Calculated properties

## bulk In2O3 (Ia-3), etch reaction 1/2 In2O3(s) + 3 HCl(g) + 2 N2H4(g) → InCl3(N2H4)2(g) + 1.5 H2O(g)
r²SCAN+rVV10 results
overall ΔE per removed atom: -2.62 eV

## HfO2 (amorphous, 6.7 surface OH per nm²), O atom (in CHO2; bonded to C, and to Hf of the surface; one of 2 alike) of reacted HCOOH (split into CHO2 (on Hf) and H (on O)), adsorbate coverage of 0.84 per nm²
r²SCAN+rVV10 results
remark: one small patch, and a learned potential made the glass; other products may be lower
O-C bond distance: 1.25 Å
r(O_ads–Hf_surf): 2.37 Å
Δz above the uppermost heavy atom of the adsorbate-free surface: -1.3 Å